## p(2×1)-O/Mo(110) (0.5 ML, threefold hollow), surface Mo atom (bonded to O and 10 Mo, and to O of the adsorbate; 1.1 Å below the adsorbate-free surface's top heavy atom) beside reacted acetylacetone (enol) (split into C5H7O2 (on Mo) and H (on Mo)), coverage 0.89 per nm²
PBEsol ΔSCF on r2SCAN+rVV10 geometries results
remark: its lab check passed, but had no case like this; other products may be lower
Mo 3d5/2 XPS peak position on a Fermi-referenced binding-energy scale calibrated with one measured line: 228.11 eV
ΔE<sub>B</sub>(Mo 3d5/2) relative to the substrate line: 0.21 eV